trigonal InGaSbCl (P3m1, trigonal), at 2 gigapascals; rev-vdW-DF2; lattice constant a: 3.428 Å; lattice constant c: 19.60 Å; density: 5.689 g/cm³; mean distance to the nearest neighbour: 2.784 Å; shortest distance from Cl to its first shell of neighbours: 2.638 Å; longest distance from Cl to its first shell of neighbours: 2.880 Å